First-principles data

TlSrCuI4 [Pnma, No. 62]
functional: r2SCAN+rVV10
magnetic moment per atom: 0.00 μB per atom